| compound | space group | theory | mean Bader charge (Ti) [e] | mean Bader charge (Rh) [e] | mean Bader charge (P) [e] |
|---|---|---|---|---|---|
| titanium rhodium phosphide TiRhP | Pnma | r²SCAN | 1.49 | -0.58 | -0.91 |